Formula & Space group & lab value & Theory & Bulk modulus [GPa] \\
\hline
wurtzite AlSb & P6$_{3}$mc, No. 186 & AlSb (zincblende, F-43m): bulk modulus 57 GPa (EDXD) & TPSS & 52 \\